Simulation summary

Q: What does PET-MAD-S 1.6 (machine-learned potential) give for NbSi7C8 in P3m1 (+1.5% biaxial strain in the (0001) plane)?
A: The cell volume per atom is 11 Å³/atom.

Task: estimate the DFT (LDA) result for ordered Al2Mg0.5Zn0.5O4 in F-43m, No. 216 (biaxially strained by -1% in the (111) plane).
Answer: calculated Eg^dir 4.251 eV

Task: estimate the r²SCAN+D3(BJ) result for CuAu-ordered Ga0.5Al0.5N in P-4m2, No. 115.
Answer: calculated Eg^dir 3.493 eV

Q: What does GW (G0W0 from PBE) give for rhombohedral NaAsF6 in R-3, No. 148?
A: The calculated Eg^dir is 10.53 eV.

Task: estimate the DFT-PBE result for Ce2TiO6 in P-3m1, No. 164.
Answer: conduction-band effective mass 3.70 m_0

Task: estimate the DFT-PBE result for Cu3TaSe2S2 in Cmm2, No. 35 (ε_biax = +2% in the (001) plane, all other strains zero).
Answer: calculated Eg^dir 2.102 eV

Task: estimate the MACE-MPA-0 (machine-learned potential) result for HfSi2O6 in C2/c, No. 15.
Answer: lowest zone-center optical phonon frequency (negative if imaginary) 97.64 cm^-1

Q: What does SCAN give for bütschliite K2CaC2O6 (biaxially strained by -1% in the (0001) plane)?
A: The conduction-band effective mass is 0.77 m_0.